Calculated properties

Y4ScSiTe5 (#12) / r²SCAN+SOC (remark: doubtful: it includes the strain energy of another functional's geometry) / mixing energy relative to Sc5SiTe5 and Y5SiTe5 in the C2/m structure 22.42 meV per atom
Y2Sc3SiTe5 (#12) / DFT-HSE06 (remark: doubtful: it includes the strain energy of another functional's geometry) / mixing energy relative to Sc5SiTe5 and Y5SiTe5 in the C2/m structure 21.37 meV per atom